Computed values

We ran rVV10 on Al2In2Mo2Sc (Imm2, orthorhombic) (remark: doubtful: it includes the strain energy of another functional's geometry) and found that its E_mix (ref. ScMo2Al4 and ScMo2In4, both I4/mmm) is 52.27 meV/atom.